Computed values

compound & space group & system & method & n-type Seebeck coefficient S (n = 10²⁰ cm⁻³, T = 300 K, scattering rate ∝ DOS) [μV/K] & S (p = 10²⁰ cm⁻³, T = 300 K, τ⁻¹ ∝ DOS) [μV/K] \\
\hline
tetragonal SrCuN (strontium copper nitride) & P4$_{2}$/mmc, #131 & temperature: 300, doping: 20 & scattering in proportion to the density of states in r2SCAN with spin-orbit coupling & -10 & -125 \\
monoclinic GeI$_{4}$Sn & P2$_{1}$, #4 & temperature: 300, doping: 20 & scattering in proportion to the density of states in r2SCAN & -194 & 117 \\
Li2HgSnTe4 & I-4 & temperature: 300, doping: 20 & scattering in proportion to the density of states in r2SCAN with spin-orbit coupling & -62 & 78 \\
rhombohedral KNa$_{2}$Cu$_{3}$P$_{2}$ (potassium sodium copper phosphide) & R$\bar{3}$m, #166 & temperature: 300, doping: 20 & scattering in proportion to the density of states in r2SCAN & -82 & 78 \\
rhombohedral Bi$_{2}$Sb$_{2}$Se$_{3}$ & R$\bar{3}$m, #166 & temperature: 300, doping: 20 & scattering in proportion to the density of states in r2SCAN with spin-orbit coupling & -13 & 18 \\
YCuTe2 & P63mc & temperature: 300, doping: 20 & scattering in proportion to the density of states in r2SCAN with spin-orbit coupling & -122 & 44 \\
MgS2 & Pa-3 & temperature: 300, doping: 20 & scattering in proportion to the density of states in r2SCAN & -211 & 237 \\
trigonal NaLiHg$_{2}$As$_{2}$ (sodium lithium mercury arsenide) & P$\bar{3}$m1, #164 & temperature: 300, doping: 20 & scattering in proportion to the density of states in r2SCAN with spin-orbit coupling & -60 & -37 \\
rhombohedral Sb$_{4}$SeTe$_{2}$ & R$\bar{3}$m, #166 & temperature: 300, doping: 20 & scattering in proportion to the density of states in r2SCAN with spin-orbit coupling & -80 & -6 \\
cubic Hg$_{4}$SeTe$_{3}$ & P$\bar{4}$3m, #215 & temperature: 300, doping: 20 & scattering in proportion to the density of states in r2SCAN with spin-orbit coupling & 0 & 45 \\
HoAlSiO & P4/nmm & temperature: 300, doping: 20 & scattering in proportion to the density of states in PBEsol with spin-orbit coupling & -55 & -19 \\
orthorhombic AuClSe$_{2}$ & Cmcm, #63 & temperature: 300, doping: 20 & scattering in proportion to the density of states in r2SCAN with spin-orbit coupling & 8 & 47 \\
orthorhombic NaCdSb (sodium cadmium antimonide) & Pnma, #62 & temperature: 300, doping: 20 & scattering in proportion to the density of states in r2SCAN with spin-orbit coupling & -16 & 58 \\
delafossite AgGaO$_{2}$ & R$\bar{3}$m, #166 & temperature: 300, doping: 20 & scattering in proportion to the density of states in r2SCAN with spin-orbit coupling & -30 & 253 \\
rhombohedral Ge$_{5}$SeTe$_{4}$ & R3m, #160 & temperature: 300, doping: 20 & scattering in proportion to the density of states in r2SCAN with spin-orbit coupling & -51 & 79 \\
orthorhombic TlCuTe (thallium copper telluride) & Pnma, #62 & temperature: 300, doping: 20 & scattering in proportion to the density of states in r2SCAN with spin-orbit coupling & -4 & 52 \\
Pt2SeS & P-4m2 & temperature: 300, doping: 20 & scattering in proportion to the density of states in r2SCAN with spin-orbit coupling & -90 & 64 \\